DFT results

Task: estimate the transition-state theory on RPBE//r2SCAN+rVV10 result for the reaction SiH2Cl2(g) → SiHCl2* + H* (dissociative adsorption) at the two atoms of one dimer (bare Si and bare Si) on clean Si(001)-2×1, strained by −3.0% in its plane (2.22 nm² cell) (remark: r2SCAN+rVV10 missed its lab check on barriers).
Answer: log10 of the reaction rate per free site in s⁻¹ from the gas at 1 Torr and 400 °C -2.6, log10 of the reaction rate per free site in s⁻¹ from the gas at 1 Torr and 600 °C -1.6, log10 of the reaction rate per free site in s⁻¹ from the gas at 1 Torr and 800 °C -1.0 and log10 of the reaction rate per free site in s⁻¹ from the gas at 1 Torr and 1000 °C -0.6

Q: What does transition-state theory on r2SCAN+rVV10 give for the reaction O-H* + SiMeCl3 → O-SiMeCl2* + HCl (first ligand exchange) on α-cristobalite SiO2(101) at a hydroxyl coverage of 4.9 nm⁻² (one OH per silanol Si) (simulation cell of area 1.63 nm²) (remark: this method missed its lab check on barriers)?
A: The log10 of the reaction rate per free site (s⁻¹) from the gas phase at 1 Torr and 100 °C is -5.3, the log10 of the reaction rate per free site (s⁻¹) from the gas phase at 1 Torr and 200 °C is -4.1, the log10 of the reaction rate per free site (s⁻¹) from the gas phase at 1 Torr and 300 °C is -3.3, the log10 of the reaction rate per free site (s⁻¹) from the gas phase at 1 Torr and 400 °C is -2.8, the log_10 k(100 °C) for barrier crossing by the adsorbed reactant (k in s⁻¹) is 0.2 and the log_10 k(200 °C) for barrier crossing by the adsorbed reactant (k in s⁻¹) is 2.5.